ordered Al$_{0.75}$In$_{0.25}$N in P$\bar{4}$3m / PBEsol0 (remark: doubtful: it includes the strain energy of another functional's geometry) / energy of mixing from AlN and InN in the F-43m structure 52.13 meV/atom
ordered Al$_{0.5}$In$_{0.5}$N in P$\bar{4}$m2 / optB88-vdW / energy of mixing from AlN and InN in the F-43m structure 65.03 meV/atom
ordered Al$_{0.25}$In$_{0.75}$N in P$\bar{4}$3m / PBEsol / energy of mixing from AlN and InN in the F-43m structure 32.73 meV/atom